Computed values

r2SCAN predicts that RhIr2Al3 (space group P4/mmm) (on the lattice of RhNi2Al3) has a phonon-limited basal-plane resistivity at room temperature of 4.317 μΩ cm, a phonon-limited electrical resistivity ρ<sub>c</sub> at room temperature of 3.950 μΩ cm, an electron-phonon coupling strength λ of 0.125 and an electronic mean free path ℓ at room temperature of 92.95 nm.

PBEsol predicts that Zr<sub>3</sub>C<sub>2</sub>As (space group No. 194) (in the unit cell of Ti<sub>3</sub>C<sub>2</sub>As) has a phonon-limited basal-plane resistivity at room temperature of 25.54 μΩ cm, a phonon-limited electrical resistivity ρ<sub>c</sub> at room temperature of 13.52 μΩ cm, an electron-phonon coupling strength λ of 0.466 and an electronic mean free path ℓ at room temperature of 6.713 nm.